First-principles data

LDA run on Zr3CN (R3c), S dopant on a C site, S doping level: 25% finished: density of states within about 0.4 eV of the Fermi level = 0.553 states/eV per atom
PBE run on ordered Si2.25Ge0.75N4 (P1) finished: mean electron mass = 0.53 m_e
PBEsol+D3 run on In6Se3Te2S (Cm), sheet, 2 layers (remark: doubtful) finished: ionization energy = 5.3 eV
PBE+D3(BJ) run on nickel chromate (NiCrO4) (C2/m), sheet, 2 monolayers finished: mean distance to the nearest neighbour = 1.898 Å, height between the outermost atoms = 6.421 Å, mean spacing of the layers = 4.514 Å
PBEsol run on alpha-Ga2O3 (R-3c), (0001) surface, 6.7 Å film finished: electron affinity = 4.1 eV; vs measured: Ga2O3 (β): electron affinity = 4 eV (bulk)
PET-MAD-S 1.6+D3(BJ) (machine-learned potential) run on BiSb3Se3Te3 (Pm) finished: shear modulus (Hill average) = 17.84 GPa, Young's modulus (Hill average) = 44.61 GPa
HSE06@PBE run on Hg2SiO4 (Fddd), sheet, 2 monolayers finished: calculated smallest direct gap = 4.558 eV
r²SCAN run on TaWMo (I4mm), neutral H interstitial, 27-atom cell finished: largest shift of a host atom = 0.052 Å
PBE run on InGaNAs (R3m), neutral As on the Ga site, 28 atoms/cell (remark: doubtful: the result may have an error that comes from the set-up or the analysis) finished: mean outward shift of the defect site's first shell of neighbours = -0.009 Å
PBEsol run on ordered BeCd0.5Zn0.5TeSe (Cm) finished: bulk modulus = 58 GPa
PBE run on Cr2CO (P-6m2) (remark: doubtful; without LO-TO splitting) finished: top optical phonon = 672 cm-1
PET-OMat-S (machine-learned potential) run on Ag8Br2SI5 (P3m1), two widely spaced dopants finished: interaction energy of the pair (negative for attraction) = 0.253 eV